Simulation summary

With vdW-DF, we obtain for Li substituting for Ca in CaCu2O3 (space group Pmmn) (1 in 8) a DOS near EF (about ±0.4 eV) of 0.266 states/eV per atom. Calculations on the neutral Sr self-interstitial in SrLaGa2 (space group P-1) (supercell of 32 atoms) with r2SCAN yield a DOS near EF (about ±0.4 eV) of 0.619 states/eV per atom. Calculations on a Ti atom occupying a Zr lattice site (site 2 of 3) in Zr3Al2 (space group P42/mnm) (substitution level 1/24) with r2SCAN yield a DOS near EF (about ±0.4 eV) of 0.940 states/eV per atom. Calculations on RhCo3Ni2 (space group Pm) with HSEsol yield a DOS near EF (about ±0.4 eV) of 0.372 states/eV per atom, a near-EF spin polarization of -44.40 % and a largest on-site spin moment of 2.194 μB. With LDA, we obtain for CsRbCd2Sb2 (space group P4mm) a DOS near EF (about ±0.4 eV) of 0.132 states/eV per atom. With rMS-RPBEl, we obtain for Ni substituting for Pd (site 4 of 4) in TaPd3 (space group P21/m) (1 in 24) a DOS near EF (about ±0.4 eV) of 0.425 states/eV per atom. Calculations on Ni4Al (space group C2/m) with PBEsol yield a DOS near EF (about ±0.4 eV) of 1.308 states/eV per atom. With PBEsol, we obtain for a Fe atom occupying a Co lattice site (site 3 of 3) in Co3Ni5Cu2 (space group P3m1) (dopant: Fe, 8.33%) a DOS near EF (about ±0.4 eV) of 1.058 states/eV per atom, a near-EF spin polarization of -64.09 %, a total magnetization of the cell of 34 μB and a largest on-site spin moment of 2.622 μB. With r2SCAN+rVV10, we obtain for Mg4LaIr2 (space group P42/mnm) a DOS near EF (about ±0.4 eV) of 0.391 states/eV per atom. With N12, we obtain for Mg5Si3 (space group I4/mcm) a DOS near EF (about ±0.4 eV) of 0.321 states/eV per atom. Calculations on a neutral vacant Ru site in YRu2GeP (space group I4mm) (supercell of 25 atoms) with PBEsol yield a DOS near EF (about ±0.4 eV) of 0.459 states/eV per atom. Calculations on Hf substituting for Ca in Ca2Rh4NiB4 (space group Fmmm) (1 in 8) with r2SCAN yield a DOS near EF (about ±0.4 eV) of 0.224 states/eV per atom. Calculations on W3PN2 (space group R32) with WC yield a DOS near EF (about ±0.4 eV) of 0.549 states/eV per atom. With vdW-DF, we obtain for Zr3NiIrPdAl3 (space group P-6) a DOS near EF (about ±0.4 eV) of 0.482 states/eV per atom. With r2SCAN, we obtain for a neutral Co-on-Fe antisite defect in Zr4FeCo (space group I422) (supercell of 24 atoms) a DOS near EF (about ±0.4 eV) of 0.948 states/eV per atom. Calculations on NbSe2 (space group P63/mmc) with rMGGAC yield a DOS near EF (about ±0.4 eV) of 0.597 states/eV per atom. Calculations on Y4Ni2AlGa (space group P4/mmm) with BEEF-vdW yield a DOS near EF (about ±0.4 eV) of 0.656 states/eV per atom. Calculations on a neutral vacant Cu site (site 9 of 10) in AgCu19 (space group P-1) (supercell of 40 atoms) with HSE06 yield a DOS near EF (about ±0.4 eV) of 0.225 states/eV per atom. Calculations on TiCo7 (space group Fm-3m) with GAM (remark: doubtful) yield a DOS near EF (about ±0.4 eV) of 1.077 states/eV per atom, a near-EF spin polarization of -75.98 % and a largest on-site spin moment of 1.973 μB. Calculations on a Ru atom occupying a Fe lattice site in Mo2FeB2 (space group P4/mbm) (substitution level 1/6) with LDA yield a DOS near EF (about ±0.4 eV) of 0.633 states/eV per atom, a near-EF spin polarization of -21.31 %, a total magnetization of the cell of 8.69 μB and a largest on-site spin moment of 1.512 μB. With MVS, we obtain for an In atom occupying a Mg lattice site in spinel Mg2VO4 (substitution level 1/8) a DOS near EF (about ±0.4 eV) of 0.361 states/eV per atom, a near-EF spin polarization of 100 %, a total magnetization of the cell of 4.999 μB and a largest on-site spin moment of 1.254 μB. With LDA, we obtain for Ni2InBi (space group P-6m2) a DOS near EF (about ±0.4 eV) of 0.651 states/eV per atom. With PBEsol, we obtain for Sc4Ir3Ni (space group I4/mmm) a DOS near EF (about ±0.4 eV) of 0.431 states/eV per atom. Calculations on a 2D form of Nb2TiSe6 with r2SCAN yield a DOS near EF (about ±0.4 eV) of 0.538 states/eV per atom.